melt-quenched amorphous InGaZnO<sub>4</sub> (quench rate 3 K/ps), H atom (neighbours Ga at 1.60 Å (which has 4 O); nearest O at 2.48 and 2.48 Å) at an O vacancy holding two H (charge 0; as two H on metals; the missing O was bonded to 3 Ga; nearest metals Ga at 1.6 Å, Ga at 2.1 Å, Ga at 2.8 Å, Ga at 2.9 Å and Zn at 3.3 Å)
functional: HSE06 on r²SCAN geometries
remark: such values missed their lab check, which had only other elements; a learned potential made the glass; includes a lasting rearrangement of the glass
nuclear quadrupole coupling constant C_Q of ²H: 0.062 MHz
quadrupolar asymmetry: 0.30

amorphous In2O3, H atom (neighbours In at 1.78 Å (which has 5 O), In at 2.16 Å (4 O); nearest O at 2.42 and 2.60 Å; H at 2.09 Å) at an O vacancy holding two H (charge 0; as two H on metals; the missing O was bonded to 4 In; nearest metals In at 1.8 Å, In at 2.4 Å, In at 2.5 Å, In at 3.1 Å and In at 3.7 Å)
functional: HSE06 on r²SCAN geometries
remark: such values missed their lab check, which had only other elements; a learned potential made the glass
nuclear quadrupole coupling constant C_Q of ²H: 0.053 MHz
quadrupolar asymmetry: 0.14

amorphous In-Ga-Zn-O (In:Ga:Zn = 1:3:2), H atom (of a hydroxyl; nearest O at 0.997 and 1.62 Å; its O has Ga at 1.84 Å (which has 4 O), In at 2.17 Å (6 O)) at interstitial H (charge +1; as a hydroxyl; nearest metals Zn at 2.4 Å, Ga at 2.4 Å, In at 2.7 Å, Zn at 3.1 Å and In at 3.1 Å)
functional: LAK on r²SCAN geometries
remark: such values missed their lab check, which had only other elements; a learned potential made the glass
nuclear quadrupole coupling constant C_Q of ²H: 0.194 MHz
quadrupolar asymmetry: 0.05

amorphous In-Ga-Zn-O (In:Ga:Zn = 2:2:1), H atom (of a hydroxyl; nearest O at 0.976 and 2.23 Å; its O has Ga at 1.96 Å (which has 5 O), In at 2.37 Å (5 O), In at 2.40 Å (6 O)) at interstitial H (charge +1; as a hydroxyl; nearest metals Ga at 2.4 Å, In at 2.6 Å, In at 2.7 Å, In at 3.0 Å and Ga at 3.3 Å)
functional: LAK on r²SCAN geometries
remark: such values missed their lab check, which had only other elements; a learned potential made the glass; includes a lasting rearrangement of the glass
nuclear quadrupole coupling constant C_Q of ²H: 0.266 MHz
quadrupolar asymmetry: 0.05

amorphous In-Ga-Zn-O (In:Ga:Zn = 10:1:1), H atom (neighbours In at 1.85 Å (which has 4 O), In at 2.08 Å (5 O); nearest O at 2.56 and 2.76 Å) at an O vacancy holding one H (charge +1; as H on metal; the missing O was bonded to 4 In; nearest metals In at 2.0 Å, In at 2.3 Å, In at 2.6 Å, In at 2.7 Å and Ga at 3.4 Å)
functional: DFT (r2SCAN)
remark: such values missed their lab check, which had only other elements; a learned potential made the glass
nuclear quadrupole coupling constant C_Q of ²H: 0.051 MHz
quadrupolar asymmetry: 0.18

amorphous In-Ga-Zn-O (In:Ga:Zn = 2:1:1), H atom (neighbours Zn at 1.62 Å (which has 3 O), Ga at 1.83 Å (4 O); nearest O at 2.45 and 2.65 Å) at interstitial H (charge -1; as H on metal; nearest metals Zn at 1.6 Å, Ga at 1.8 Å, In at 3.0 Å, In at 3.2 Å and Zn at 3.3 Å)
functional: LAK on r²SCAN geometries
remark: such values missed their lab check, which had only other elements; a learned potential made the glass; usually not the lowest form at this charge
nuclear quadrupole coupling constant C_Q of ²H: 0.081 MHz
quadrupolar asymmetry: 0.03